Calculated properties

Q: What does MACE-MPA-0 (machine-learned potential) give for ordered Mg0.5Zn0.5SiO3 (Cm, No. 8)?
A: The Hill-averaged shear modulus GH is 50.49 GPa, the Hill-averaged Young's modulus is 124.3 GPa, the Poisson's ratio (Voigt–Reuss–Hill average) is 0.231, the polycrystalline P-wave velocity is 6.250 km/s, the transverse sound velocity vt of the polycrystalline aggregate is 3.696 km/s and the Debye temperature ΘD from the average sound velocity is 550.4 K.

Q: What does r2SCAN give for Ti2VTa2C5 (R-3m, No. 166) ((0001)-plane biaxial strain: +1.5%)?
A: The lattice strain Δd/d0 of the (0001) planes is -0.871 %.

Q: What does SCAN give for Zr5Al2C3 (R-3m, No. 166) (under uniaxial strain of -2.4% in the [0001] direction)?
A: The volume is 16.2 Å3/atom.

Task: estimate the SevenNet-l3i5 (machine-learned potential) result for ScInSi2O7 (C2, No. 5).
Answer: incompressibility 153 GPa

Q: What does PBEsol give for Mg3CuO4 (Pm-3m, No. 221)?
A: The volume is 9.3 Å3/atom.

Task: estimate the PBE result for a sheet of InSe (+3% biaxial strain in its plane).
Answer: IP 5.81 eV

Q: What does optB88-vdW give for Ta2TiMoS8 (Pmm2, No. 25) ((010)-plane biaxial strain: -0.5%)?
A: The volume is 19.1 Å3/atom.

Q: What does PBE give for ordered MnSi0.5Ge0.5 (P21, No. 4)?
A: The volume is 12.2 Å3/atom.

Q: What does PBE give for TmCrB4 (Pbam, No. 55)?
A: The volume is 9.5 Å3/atom.

Q: What does PBEsol give for ordered Zr0.75Hf0.25O2 (C2/c, No. 15)?
A: The calculated bandgap energy is 4.08 eV.

Q: What does r2SCAN give for Bi2RuGaO6 (P4/mmm) (at 8 GPa)?
A: The DOS within ~0.2 eV of EF is 0.218 states/eV per atom, the spin polarisation in the vicinity of the Fermi level is -60.83 % and the highest spin magnetic moment among all atomic sites is 0.719 μ_B.

Q: What does SevenNet-0 (machine-learned potential) give for ScGa2Y3N6 (C2/m, No. 12) (remark: without LO-TO splitting)?
A: The maximum zone-center phonon frequency (no LO-TO splitting) is 585 cm-1.